Computed values

We ran HSE12 on Ag8Ni [I4/mmm] (+3% biaxial strain in the (001) plane) (remark: doubtful) and found that its DOS within ~0.2 eV of E_F is 0.232 states/eV per atom.
When Hf₂Mn₃Ga [No. 166] is calculated with r2SCAN, the DOS within ~0.2 eV of E_F is 0.781 states/eV per atom.